Au2Al, (001) film, about 11 Å thick | WC+SOC | calculated band gap: 0.00 eV
YbNiGa(001) surface (#62), 11.0 Å thick film | HSEsol | calculated band gap: 0.00 eV
Ga3AlSeTe5(010) surface (#8), 4.1 Å thick film | HISS | calculated band gap: 2.62 eV
Ru3Ni (#187) | HISS | calculated band gap: 0.00 eV